First-principles data

Task: estimate the DFT (PBEsol) result for YSeF(101̄0) surface in #194 (3.5 Å slab).
Answer: specific surface energy 0.61 J/m^2

Q: What does r2SCAN meta-GGA give for Cs₂MnBr₆(111) surface in #225 (12.2 Å slab)?
A: The specific surface energy is 0.09 J/m^2.

Q: What does DFT (PBEsol) give for MgLu₂TiO₆(112̄0) surface in #148 (10.9 Å slab)?
A: The specific surface energy is 1.14 J/m^2.

Task: estimate the HISS result for Sr₂Pb(001) surface in #62 (10.1 Å slab) (remark: doubtful: it includes the strain energy of another functional's geometry).
Answer: specific surface energy 0.54 J/m^2

Q: What does DFT (PBEsol) give for ScTiNi₂(110) surface in #123 (4.3 Å slab)?
A: The specific surface energy is 1.54 J/m^2.

Q: What does MACE-MPA-0 (machine-learned potential) give for In₃Ga₂P₄Sb(010) surface in #8 (6.2 Å slab)?
A: The specific surface energy is 0.54 J/m^2.

Task: estimate the HSE06 hybrid DFT result for CsNaPtAs₂(100) surface in #63 (10.2 Å slab).
Answer: specific surface energy 0.31 J/m^2

Q: What does HSE06 hybrid DFT give for Ba₂AuP(110) surface in #225 (11.0 Å slab)?
A: The specific surface energy is 0.49 J/m^2.